Task: estimate the GGA-PBEsol result for the (11-20) surface plane of WAlN2 (space group P3m1, No. 156) (8.9 Å film).
Answer: E_surf 1.50 J/m2

Task: estimate the PBEsol+U result for Cs2KCrF6 (space group Fm-3m).
Answer: largest local spin magnetic moment μ_spin 2.472 Bohr magnetons

Task: estimate the PBE+D3(BJ) result for In3GaSe4 (space group Cm).
Answer: mean atomic volume 27.9 Å³ per atom

Task: estimate the r2SCAN meta-GGA result for the (010) surface plane of CsGeBr2Cl (space group Cm, No. 8) (4.0 Å film).
Answer: ionisation energy 6.06 eV

Task: estimate the GGA-PBE result for the (11-20) surface of La2WO6 (space group R-3) (9.6 Å film).
Answer: nearest-neighbor distance averaged over all atoms 2.020 Å, film thickness (nucleus to nucleus) 9.066 Å and minimum distance between any two atoms 1.831 Å

Task: estimate the r2SCAN meta-GGA result for a (110)-oriented film of KHg2 (about 11 Å thick, with Cd for the outermost Hg).
Answer: vacuum work function 2.84 eV

Task: estimate the GGA-PBEsol result for InGa2AlO6 (space group R3, No. 146).
Answer: directionally averaged hole effective mass (harmonic mean) 1.591 m_e

Task: estimate the DFT-LDA result for a freestanding sheet of ZrSnSSe3 (space group Cm, No. 8) (2 layers).
Answer: directionally averaged hole effective mass (harmonic mean) 0.281 m_e

Q: What does GGA-PBE give for the (010) surface plane of HfTiSi4 (space group Amm2, No. 38) (3.6 Å film)?
A: The average DOS within approximately ±0.2 eV of the Fermi level is 0.925 states/eV per atom.

Task: estimate the GGA-PBEsol result for the (0001) surface plane of ilmenite-type zinc metatitanate (18.4 Å film).
Answer: E_surf 0.64 J/m2

Q: What does GGA-PBE give for MgZn4Te5 (space group R3m)?
A: The mean atomic volume is 30.5 Å³ per atom.

Task: estimate the SevenNet-0 (machine-learned potential) result for Hg2ZnSTe2 (space group Imm2, No. 44).
Answer: min. optical phonon freq. at Γ (imag. as negative) 11.22 1/cm

Q: What does RPBE give for Si4Ge3C (space group P-43m, No. 215)?
A: The average DOS within approximately ±0.4 eV of the Fermi level is 0.091 states/eV per atom.

Q: What does r2SCAN meta-GGA give for a (100)-oriented film of Sr4As2O (about 7 Å thick (on the ordered crystal's own axes))?
A: The vacuum work function is 2.88 eV.

Task: estimate the GGA-PBE result for LiSr2CoN2 (space group P4_2/mnm, No. 136).
Answer: largest local spin magnetic moment μ_spin 1.533 Bohr magnetons

Task: estimate the AM05 result for a substitutional gallium impurity at the lead site in PbSnSTe (space group R3m, No. 160) (25% Ga) (remark: doubtful).
Answer: total spin magnetic moment of the cell 0.365 Bohr magnetons and largest local spin magnetic moment μ_spin 0.080 Bohr magnetons

Q: What does GGA-PBEsol give for YScN2 (space group C2/m, No. 12)?
A: The length of lattice vector a is 10.94 Å, the b is 3.303 Å, the c-axis lattice parameter is 5.737 Å, the ρ is 5.266 g/cm³, the nearest-neighbor distance averaged over all atoms is 2.282 Å and the lattice angle β of the conventional cell is 100.1 degrees.

Q: What does PET-MAD-S 1.6 (machine-learned potential) give for neutral antisite sulfur on the selenium sublattice (site 2 of 2) in In3GaSe2S2 (space group P3m1, No. 156) (32-atom cell, from the pure elements) (remark: doubtful: it includes the strain energy of another functional's geometry)?
A: The defect formation enthalpy ΔH_f is -0.20 eV.

Task: estimate the GGA-PBEsol result for Sn2GeSi (space group Cm, No. 8).
Answer: minimum distance between any two atoms 2.545 Å

Task: estimate the PBE+D3(BJ) result for Ta substituting for Nb in NbWS4 (space group P-6m2) (1 in 4).
Answer: ΔE_sub -0.01 eV

Task: estimate the r2SCAN meta-GGA result for the (111) surface of fluorite-type Al2Cu (space group Fm-3m) (16.5 Å film).
Answer: E_surf 1.40 J/m2

Task: estimate the DFT-LDA result for the (010) surface plane of ScGaAlN3 (space group Imm2, No. 44) (6.6 Å film).
Answer: conduction band minimum below the vacuum level 3.05 eV

Task: estimate the HSE06@PBE result for a freestanding sheet of Bi2Sb2Se3Te3 (space group C2/m, No. 12) (2 layers).
Answer: calculated lowest direct band-gap energy E_dir 0.644 eV

Task: estimate the DFT-LDA result for the (010) surface of TaMo4 (space group Fmmm) (6.7 Å film).
Answer: nearest-neighbor distance averaged over all atoms 2.666 Å, film thickness (nucleus to nucleus) 4.635 Å and minimum distance between any two atoms 2.628 Å